Computed values

With r2SCAN+rVV10, we obtain for the etch step SF6(g) → 3 F (each on 1 Al) + SF3 (near the surface, with no covalent bond to it), where the SF3 is held as a cation (SF6 breaking its S-F bond) on bare Al(111) (1.10 nm² cell) (remark: a structure isn't fully relaxed) a F-S distance at the transition state (a bond that the reaction breaks) of 1.77 Å and a lower bound on the transition state's imaginary frequency of 403 cm-1.